Computed values

Al₆P₅As (space group Pmm2, #25), neutral P vacancy (site 2 of 3), 24-site supercell
functional: r²SCAN
remark: doubtful: the moment doesn't fit the electron count, so bands are partly filled on this k-mesh
net spin magnetisation per cell: 0.889 μB
largest on-site spin moment: 0.077 μB

rhombohedral graphite (carbon) (space group R-3m, #166), F at a substitutional site, 1 of 32 replaced
functional: GGA-PBE
net spin magnetisation per cell: 0.977 μB
largest on-site spin moment: 0.072 μB

BiSb5Te6 (space group P3m1), Ge substituting for Sb (site 5 of 5), 20% Ge
functional: revPBE+D3(BJ)
remark: doubtful
net spin magnetisation per cell: 0.185 μB
largest on-site spin moment: 0.050 μB

MgZnO₂ (space group Cm, #8), Cu at the Zn position, biaxial ε_∥ = -1.5% in (10-10) ({211} in cubic indices), 1/9 substitution
functional: GGA-PBEsol
net spin magnetisation per cell: 1 μB
largest on-site spin moment: 0.560 μB

GeSi2N4 (space group Pm), neutral N vacancy (site 1 of 8), 28-atom cell
functional: GGA-PBEsol
remark: doubtful: the moment doesn't fit the electron count, so bands are partly filled on this k-mesh
net spin magnetisation per cell: 0.790 μB
largest on-site spin moment: 0.118 μB

cadmium metastannate (space group C2/m, #12), N at the O position (next to 3 Cd and 1 Sn), doped with 16.7% nitrogen
functional: PBE+D3(BJ)
net spin magnetisation per cell: 1 μB
largest on-site spin moment: 0.294 μB

Ba₂ScTaO₆ (space group P4/mmm, #123), neutral Ba vacancy, 30-site supercell
functional: r²SCAN
net spin magnetisation per cell: 2 μB
largest on-site spin moment: 0.322 μB

CdHg₂Se₃ (space group P3m1, #156), neutral Hg vacancy (site 1 of 2), 24-site supercell
functional: PBE+D4
remark: doubtful: the moment doesn't fit the electron count, so bands are partly filled on this k-mesh
net spin magnetisation per cell: 0.696 μB
largest on-site spin moment: 0.103 μB

In₂GaAlN₄ (space group P3m1, #156), neutral Al vacancy, 32-site supercell
functional: GGA-PBE
net spin magnetisation per cell: 2.911 μB
largest on-site spin moment: 0.449 μB

Ga₂AlAs₃ (space group Cm, #8), neutral As vacancy (next to 1 Al and 3 Ga), 30-site supercell
functional: GGA-PBEsol
remark: doubtful: the moment doesn't fit the electron count, so bands are partly filled on this k-mesh
net spin magnetisation per cell: 0.611 μB
largest on-site spin moment: 0.093 μB

InGa₂Al₃N₆ (space group P3m1, #156), Cd at the Ga position (site 2 of 2), 1 of 6 replaced
functional: GGA-PBE
remark: doubtful
net spin magnetisation per cell: 0.250 μB
largest on-site spin moment: 0.057 μB

TiSiC₂ (space group P3m1, #156), N at the C position (site 2 of 6), 1 of 18 replaced
functional: GGA-PBEsol
net spin magnetisation per cell: 0.993 μB
largest on-site spin moment: 0.092 μB

LiAgCl₂ (space group Pmn2₁, #31), neutral H in an interstitial position, biaxially strained by +0.5% in the (001) plane, cell of 32 atoms
functional: optB88-vdW
net spin magnetisation per cell: 1 μB
largest on-site spin moment: 0.188 μB

GaBN₂ (space group P3m1, #156), neutral B vacancy, 36-site supercell
functional: r²SCAN
remark: doubtful: the moment doesn't fit the electron count, so bands are partly filled on this k-mesh
net spin magnetisation per cell: 2.47 μB
largest on-site spin moment: 0.424 μB

KPd2O3 (space group R-3m), Sr substituting for K, 1 in 8
functional: r²SCAN+D3(BJ)-ATM
net spin magnetisation per cell: 1 μB
largest on-site spin moment: 0.194 μB

In₆SbAs₂P₃ (space group P31m, #157), Pb at the In position (next to 1 As and 3 P), doped with 5.56% lead
functional: r²SCAN
remark: doubtful
net spin magnetisation per cell: 0.500 μB
largest on-site spin moment: 0.063 μB